InMn2CrN (P4/mmm); r²SCAN; number of 5p electrons per indium atom in filled states: 2.7; indium 5p band centre (filled states only, Fermi level at zero): -3.31 eV; number of 2p electrons per nitrogen atom in filled states: 4.3; nitrogen 2p band centre (filled states only, Fermi level at zero): -5.92 eV